compound, space group, case, method, result
SnGe3S4, Pm, at 300 K, r2SCAN+rVV10, median speed of heat-carrying phonons along the lowest-κ direction 1.6 km/s; median lifetime of phonons carrying heat along the worst-conducting direction 31 ps
PtSi3As2, No. 1, -, r²SCAN, position of the strongest infrared absorption band 432 cm^-1; IR intensity of the most intense mode 151 km/mol; total IR intensity 1251 km/mol; largest ω_LO among the polar modes 465 cm^-1
Bi(BF4)3, No. 176, -, r²SCAN, Froehlich coupling parameter of the electron polaron 10.4; ⟨ħω_LO⟩ 48 meV
B2 silver(I) fluoride, -, p-type carriers, HSE06 + SOC, "S (600 K, doping 1e+18 cm⁻³) 841 μV/K; S (600 K, doping 1e+19 cm⁻³) 643 μV/K; S (600 K, doping 1e+20 cm⁻³) 445 μV/K; S (600 K, doping 1e+21 cm⁻³) 254 μV/K"
CuIn2PS2, No. 119, at 300 K, r²SCAN, 100 × F_cubic/F_harmonic at classical thermal displacements 21; four-phonon percentage of the total scattering rate of heat-carrying phonons 20; tunnelling contribution as a percentage of thermal conductivity 1
SrAgO2, No. 12, -, r²SCAN, root-mean-square displacement of oxygen atoms along a at 298 K 0.093 angstrom; √⟨u_b²⟩ of O at 298 K 0.092 angstrom; rms displacement of O along c at 298 K 0.110 angstrom
Cd5Te4Se, No. 156, conduction electrons, HSE06 + SOC, "S (300 K, doping 1e+18 cm⁻³) -236 μV/K; S (300 K, doping 1e+19 cm⁻³) -82 μV/K; S (300 K, doping 1e+20 cm⁻³) -17 μV/K"
NaCuSe, P4/nmm, -, r²SCAN, vib. free energy (50 K) 22 meV per atom; vib. free energy (100 K) 16 meV per atom; vib. free energy (200 K) -10 meV per atom; vib. free energy (298 K) -47 meV per atom; vib. free energy (600 K) -206 meV per atom; vib. free energy (1000 K) -476 meV per atom